DFT results

Q: What does DFT-r2SCAN give for triclinic Ca2LaRuO6 in #2?
A: The electron density of states mass is 2.9 m_e, the effective density of conduction states at 300 K is 1.2e+20 per cm³, the distance to the next conduction band of its spin is 0.06 eV, the hole mass is 4.8 m_e, the hole density of states mass is 4.5 m_e and the effective density of valence states at 300 K is 2.4e+20 per cm³.

Task: estimate the r2SCAN+rVV10 result for C18H48GeSi4 in R3.
Answer: electron density of states mass 1.0 m_e, effective density of conduction states at 300 K 2.6e+19 per cm³, distance to the next conduction band 0.38 eV, hole mass 12 m_e, hole density of states mass 8.9 m_e and effective density of valence states at 300 K 6.7e+20 per cm³

Q: What does r2SCAN+U give for rhombohedral Ag2MnTeO6 in #146?
A: The electron density of states mass is 0.38 m_e, the effective density of conduction states at 300 K is 6e+18 per cm³, the distance to the next conduction band of its spin is 1.10 eV, the distance to the conduction bottom of the other spin is 0.12 eV, the hole mass is 3.5 m_e and the hole density of states mass is 10 m_e.

Task: estimate the DFT-r2SCAN result for orthorhombic PdCrO4 in #63.
Answer: electron density of states mass 4.6 m_e, effective density of conduction states at 300 K 2.5e+20 per cm³, distance to the next conduction band of its spin 0.00 eV, hole mass 2.3 m_e, hole density of states mass 2.8 m_e and effective density of valence states at 300 K 1.2e+20 per cm³

Q: What does r2SCAN+rVV10 give for cubic barium polonide in #225?
A: The electron density of states mass is 0.93 m_e, the effective density of conduction states at 300 K is 2.3e+19 per cm³, the distance to the next conduction band is 2.56 eV, the hole mass is 0.58 m_e, the hole density of states mass is 1.4 m_e and the effective density of valence states at 300 K is 4e+19 per cm³.

Task: estimate the r2SCAN+rVV10 result for monoclinic Ba2Ag2HfSe5 in #12.
Answer: electron density of states mass 0.66 m_e, effective density of conduction states at 300 K 1.4e+19 per cm³, distance to the next conduction band 1.34 eV, hole mass 0.44 m_e, hole density of states mass 0.53 m_e and effective density of valence states at 300 K 9.8e+18 per cm³

Q: What does r2SCAN+rVV10 give for monoclinic NH4LuCl4 in #15?
A: The electron density of states mass is 7.1 m_e, the effective density of conduction states at 300 K is 4.7e+20 per cm³, the distance to the next conduction band is 0.01 eV, the hole mass is 3.7 m_e, the hole density of states mass is 5.0 m_e and the effective density of valence states at 300 K is 2.8e+20 per cm³.

Task: estimate the DFT-r2SCAN result for NdMnAsO in P4/nmm.
Answer: electron density of states mass 7.6 m_e, effective density of conduction states at 300 K 5.3e+20 per cm³, distance to the next conduction band of its spin 0.00 eV, hole mass 0.73 m_e, hole density of states mass 2.6 m_e and effective density of valence states at 300 K 1.1e+20 per cm³

Task: estimate the DFT-r2SCAN result for orthorhombic Li5TcN4 in #59.
Answer: electron density of states mass 1.8 m_e, effective density of conduction states at 300 K 6.2e+19 per cm³, distance to the next conduction band 0.21 eV, hole mass 2.2 m_e, hole density of states mass 2.7 m_e and effective density of valence states at 300 K 1.1e+20 per cm³

Task: estimate the DFT-r2SCAN result for trigonal CsFeIO6 in #149.
Answer: electron density of states mass 5.7 m_e, effective density of conduction states at 300 K 3.4e+20 per cm³, distance to the next conduction band of its spin 0.48 eV, hole mass 9.3 m_e, hole density of states mass 8.9 m_e and effective density of valence states at 300 K 6.7e+20 per cm³

Q: What does r2SCAN+rVV10 give for monoclinic C8H9N3 in #14?
A: The electron density of states mass is 5.7 m_e, the effective density of conduction states at 300 K is 3.4e+20 per cm³, the distance to the next conduction band is 0.00 eV, the hole mass is 12 m_e, the hole density of states mass is 12 m_e and the effective density of valence states at 300 K is 1e+21 per cm³.

Q: What does r2SCAN+rVV10 give for vacancy-ordered double perovskite cesium hexachlorotechnetate in #225?
A: The electron density of states mass is 4.0 m_e, the effective density of conduction states at 300 K is 2e+20 per cm³, the distance to the next conduction band of its spin is 0.06 eV, the hole mass is 3.8 m_e, the hole density of states mass is 4.5 m_e and the effective density of valence states at 300 K is 2.4e+20 per cm³.

Task: estimate the r2SCAN+U+rVV10 result for monoclinic CsCdVCl6 in #5.
Answer: electron density of states mass 11 m_e, effective density of conduction states at 300 K 9.1e+20 per cm³, distance to the next conduction band of its spin 1.18 eV, hole mass 16 m_e, hole density of states mass 8.8 m_e and effective density of valence states at 300 K 6.6e+20 per cm³

Q: What does r2SCAN+U give for ZnMo2O4 in P-1?
A: The electron density of states mass is 9.7 m_e, the effective density of conduction states at 300 K is 7.5e+20 per cm³, the distance to the next conduction band of its spin is 0.04 eV, the hole mass is 1.0 m_e, the hole density of states mass is 2.3 m_e and the effective density of valence states at 300 K is 8.6e+19 per cm³.

Task: estimate the DFT-r2SCAN result for rhombohedral NaLi3(NO3)4 in #155.
Answer: electron density of states mass 4.4 m_e, effective density of conduction states at 300 K 2.3e+20 per cm³, distance to the next conduction band 0.41 eV, hole mass 28 m_e, hole density of states mass 14 m_e and effective density of valence states at 300 K 1.3e+21 per cm³

Task: estimate the r2SCAN+rVV10 result for Hg3S2 in Fdd2.
Answer: electron density of states mass 1.8 m_e, effective density of conduction states at 300 K 5.9e+19 per cm³, distance to the next conduction band 0.09 eV, hole mass 0.70 m_e, hole density of states mass 1.3 m_e and effective density of valence states at 300 K 3.6e+19 per cm³

Task: estimate the r2SCAN+rVV10 result for rhombohedral As2Se2S in #160.
Answer: electron density of states mass 0.58 m_e, effective density of conduction states at 300 K 1.1e+19 per cm³, distance to the next conduction band 0.21 eV, hole mass 0.50 m_e, hole density of states mass 2.3 m_e and effective density of valence states at 300 K 9e+19 per cm³

Q: What does r2SCAN+U+rVV10 give for Cs2KCrCl6 in Fm-3m?
A: The electron density of states mass is 10 m_e, the effective density of conduction states at 300 K is 7.9e+20 per cm³, the distance to the next conduction band of its spin is 0.00 eV, the hole mass is 11 m_e, the hole density of states mass is 21 m_e and the effective density of valence states at 300 K is 2.5e+21 per cm³.

Q: What does DFT-r2SCAN give for monoclinic KLiTiN2 in #12?
A: The electron density of states mass is 1.4 m_e, the effective density of conduction states at 300 K is 4.2e+19 per cm³, the distance to the next conduction band is 0.62 eV, the hole mass is 1.6 m_e, the hole density of states mass is 5.8 m_e and the effective density of valence states at 300 K is 3.5e+20 per cm³.

Task: estimate the DFT-r2SCAN result for β-BaCu2S2.
Answer: electron density of states mass 0.48 m_e, effective density of conduction states at 300 K 8.4e+18 per cm³, distance to the next conduction band 1.21 eV, hole mass 1.5 m_e, hole density of states mass 3.9 m_e and effective density of valence states at 300 K 1.9e+20 per cm³

Q: What does r2SCAN+rVV10 give for C26H32N6NiO8 in P-1?
A: The electron density of states mass is 7.3 m_e, the effective density of conduction states at 300 K is 4.9e+20 per cm³, the distance to the next conduction band of its spin is 0.31 eV, the distance to the conduction bottom of the other spin is 0.32 eV, the hole mass is 2.9 m_e and the hole density of states mass is 2.7 m_e.

Task: estimate the r2SCAN+rVV10 result for C12H14CuF3O2 in P-1.
Answer: electron density of states mass 5.7 m_e, effective density of conduction states at 300 K 3.4e+20 per cm³, distance to the next conduction band 0.48 eV, hole mass 11 m_e, hole density of states mass 7.1 m_e and effective density of valence states at 300 K 4.8e+20 per cm³

Q: What does r2SCAN+rVV10 give for monoclinic CsYSiS4 in #4?
A: The electron density of states mass is 2.3 m_e, the effective density of conduction states at 300 K is 8.8e+19 per cm³, the distance to the next conduction band is 0.37 eV, the hole mass is 2.3 m_e, the hole density of states mass is 4.3 m_e and the effective density of valence states at 300 K is 2.2e+20 per cm³.

Task: estimate the DFT-r2SCAN result for orthorhombic SrCaTi2O6 in #26.
Answer: electron density of states mass 1.2 m_e, effective density of conduction states at 300 K 3.1e+19 per cm³, distance to the next conduction band 0.02 eV, hole mass 3.0 m_e, hole density of states mass 7.3 m_e and effective density of valence states at 300 K 4.9e+20 per cm³